Within HSE06, carbon (C) in Fd-3m, no. 227 (-1.5% uniaxial strain parallel to [110]) is found to have a calculated band gap of 5.3 eV. In the lab, unstrained C (diamond, Fd-3m) shows a band gap of 5.5 eV (bulk).
Within GW (G₀W₀@r2SCAN), MgCdTeS in Pm, no. 6 (under +3.6% shear between [001] and [010]) is found to have a calculated band gap of 2.2 eV.